RbSrCO3F (P-6m2) | r2SCAN meta-GGA | mh (∥ ab) 1.5 m_e
lithium magnesium manganese oxide Li2Mg3MnO6 (C2/m) | r²SCAN+U | hole effective mass at 3° from [101] 1.1 m_e | hole effective mass at 2° from [10−1] 5.9 m_e
CaTi4(AsO4)6 (R-3) | r2SCAN meta-GGA | mh (∥ ab) 31 m_e | hole effective mass along the c axis 15 m_e
barium hafnium nitride BaHf4N6 (Cmcm) | r2SCAN meta-GGA | mh* (∥ a) 0.65 m_e | m*h,b 2.5 m_e | hole effective mass along the c axis 6.9 m_e
rubidium lanthanum plutonium oxide Rb3LaPu2O9 (P3m1) | r2SCAN meta-GGA | mh (∥ ab) 16 m_e | hole effective mass along the c axis 23 m_e
Tb5O10Se2Cl3 (C2/m) | r2SCAN meta-GGA | m*h,b 0.69 m_e | mh* (∥ a) 18 m_e
palladium tin sulfide PdSnS4 (C2/m) | r²SCAN+rVV10 | effective hole mass along a direction 5° from the a axis 0.32 m_e | hole effective mass at 5° from the c* axis 1.7 m_e | m*h,b 1.8 m_e
Si2PoSe3 (Cm) | r²SCAN+rVV10 | hole effective mass at 17° from [10−1] 1.0 m_e | m*h,b 1.4 m_e | hole effective mass at 19° from [101] 4.2 m_e
Na4SrAs2 (R-3m) | r²SCAN+rVV10 | mh (∥ ab) 2.0 m_e | hole effective mass along the c axis 0.33 m_e
RbVP2S7 (C2) | r²SCAN+rVV10 | hole effective mass at 6° from [101] 4.3 m_e | m*h,b 6.5 m_e | hole effective mass at 10° from [10−1] 8.9 m_e
La2SeS2 (P-3m1) | r²SCAN+rVV10 | mh (∥ ab) 0.75 m_e | hole effective mass along the c axis 0.50 m_e
RbCl4F (C2/c) | r²SCAN+rVV10 | effective mass of holes at 12° to the bc-plane normal 2.4 m_e | mh* perpendicular to that direction 11 m_e